crystal & theory & ωTO(Γ) [cm-1] & experiment \\
\hline
rock-salt calcium oxide & PBE+D3 & 276 & zone-centre TO phonon = 295 cm⁻¹ \\